Ca3Sn (P63/mmc), (0001) face, 11.1 Å thick layer by optB88-vdW (remark: doubtful: it includes the strain energy of another functional's geometry) -> surface energy 0.74 J/m²
silver sulfide iodide (R3), substitutional Te on the I site, site fraction 1/9 by DFT (LDA) (remark: doubtful: it includes the strain energy of another functional's geometry) -> substitution energy 1.20 eV
InGa5As4Sb2 (Pmm2), substitutional Ge on the Ga site (site 3 of 5), site fraction 1/10 by r²SCAN+SOC (remark: doubtful: it includes the strain energy of another functional's geometry) -> substitution energy 1.38 eV
RhSbS (P213), (001) face, 9.0 Å thick layer by sX-LDA -> theoretical band gap 0.39 eV
zirconium monosulfide (I41md), substitutional Ti on the Zr site, site fraction 1/18 by DFT-r2SCAN -> lattice constant a 3.435 Å, lattice constant c 12.03 Å, mean distance from the doped site to its 6 nearest neighbours 2.585 Å, change in volume per atom -0.837 %
Ga3Al2N3Sb2 (Cm) by DFT-r2SCAN -> volume 17.5 Å³ per atom
HfTiAuN (Cmcm), (001) face, 8.6 Å thick layer by TM (remark: doubtful: it includes the strain energy of another functional's geometry) -> surface energy 2.10 J/m²
CsKZn2As2 (P-3m1), (11-20) face, 4.2 Å thick layer by HSE12 -> electron affinity 1.36 eV